Simulation summary

PdCo₆ (R3̄m, no. 166), Ni_Co center (site 1 of 3), Ni doping level: 4.17%; DFT-r2SCAN; average DOS within approximately ±0.4 eV of the Fermi level 0.848 states/eV per atom; spin polarization near the Fermi level -66.38 %; M_tot per cell 44.58 μB; maximum site-projected spin moment 2.015 μB
GaIn₂Ag₉ (P4/mmm, no. 123), Heᵢ× center, 24-atom simulation cell; MS0; average DOS within approximately ±0.4 eV of the Fermi level 0.284 states/eV per atom
Sc4SeS3 (Cmmm), neutral Se vacancy, 32-atom cell; DFT (LDA); average DOS within approximately ±0.4 eV of the Fermi level 0.521 states/eV per atom
4H-elemental silver (P6₃/mmc, no. 194), Nb_Ag center (site 1 of 2), 1-in-36 replacement; r2SCAN+SOC; average DOS within approximately ±0.4 eV of the Fermi level 0.357 states/eV per atom
Cu₂CaO₃ (Pmmn, no. 59), Pb_Cu center, 1-in-16 replacement; WC; average DOS within approximately ±0.4 eV of the Fermi level 0.293 states/eV per atom
MgHfPtZn (F-43m), neutral Hf-on-Pt antisite, 32-atom cell; SG4; average DOS within approximately ±0.4 eV of the Fermi level 0.588 states/eV per atom
Ga₂NiHf₆ (P6̄2m, no. 189), Zr_Hf center (14-fold site), Zr doping level: 5.56%; DFT-r2SCAN; average DOS within approximately ±0.4 eV of the Fermi level 0.908 states/eV per atom
La₆GeTe₃S₂ (C2/m, no. 12), I_Te center (site 2 of 2), 1-in-9 replacement; DFT-r2SCAN; average DOS within approximately ±0.4 eV of the Fermi level 0.456 states/eV per atom
Y5Ag2In (I4/mcm), Hg substituting for In, 1 in 4; DFT-PBEsol; average DOS within approximately ±0.4 eV of the Fermi level 1.246 states/eV per atom
AgCuSbS4 (Imma); DFT-PBEsol; average DOS within approximately ±0.4 eV of the Fermi level 0.406 states/eV per atom
ZrTiGeSi3 (C2221), neutral Zr-on-Ge antisite, 36-atom cell; MGGAC; average DOS within approximately ±0.4 eV of the Fermi level 0.378 states/eV per atom
NiPdSr₂As₄ (Pm, no. 6), Cd_Pd center, 1-in-4 replacement; BLYP (remark: doubtful: the average over energy may be far from the value at the Fermi level itself, and can even change the other way); average DOS within approximately ±0.4 eV of the Fermi level 0.414 states/eV per atom
AgPt₃Ca₂Ge₄ (P4̄m2, no. 115), v_Ca× center, 30-atom simulation cell; DFT-PBEsol; average DOS within approximately ±0.4 eV of the Fermi level 0.453 states/eV per atom
Pd₄Pt₂B (Fddd, no. 70), In_Pd center, 1-in-16 replacement; DFT-PBEsol; average DOS within approximately ±0.4 eV of the Fermi level 0.770 states/eV per atom
Al₆Ag₆La (C2/m, no. 12), Al_Ag× center (site 1 of 3), 26-atom simulation cell; DFT-HSE06; average DOS within approximately ±0.4 eV of the Fermi level 0.273 states/eV per atom
Sn₆V₆Y (P6/mmm, no. 191), Bi_Sn center (6-fold site), 1-in-18 replacement; DFT-HSE06; average DOS within approximately ±0.4 eV of the Fermi level 0.379 states/eV per atom
SnIn₂AgAuCu (Pmm2, no. 25); r2SCAN+SOC; average DOS within approximately ±0.4 eV of the Fermi level 0.341 states/eV per atom
Cr₃V (P4/mmm, no. 123), Nb_V center, 1-in-8 replacement; DFT-PBEsol; average DOS within approximately ±0.4 eV of the Fermi level 0.626 states/eV per atom
MoTi₄C₄N (R3̄m, no. 166), Ti_Mo× center, 40-atom simulation cell; DFT-r2SCAN; average DOS within approximately ±0.4 eV of the Fermi level 0.304 states/eV per atom
GaZnAuTi (Pmmm, no. 47); DFT-HSE06; average DOS within approximately ±0.4 eV of the Fermi level 0.446 states/eV per atom
cuprous telluride (Cu₂Te) (C2/m, no. 12); HSE06+D3(BJ); average DOS within approximately ±0.4 eV of the Fermi level 0.161 states/eV per atom
GaZnMn₄C₂ (P6̄m2, no. 187), v_C× center, 32-atom simulation cell; DFT-PBEsol; average DOS within approximately ±0.4 eV of the Fermi level 0.787 states/eV per atom; spin polarization near the Fermi level 5.33 %; M_tot per cell 27.83 μB; maximum site-projected spin moment 1.927 μB
Ti2FeIr (Fm-3m), neutral Ir vacancy, 32-atom cell; DFT-r2SCAN (remark: doubtful); average DOS within approximately ±0.4 eV of the Fermi level 0.534 states/eV per atom; spin polarization near the Fermi level 33.08 %; M_tot per cell 4.25 μB; maximum site-projected spin moment 2.005 μB
In₂Ag₃Au₂ (C2/m, no. 12), Pd_Ag center (next to 5 Ag, 4 Au and 3 In), 1-in-12 replacement; DFT-PBEsol; average DOS within approximately ±0.4 eV of the Fermi level 0.269 states/eV per atom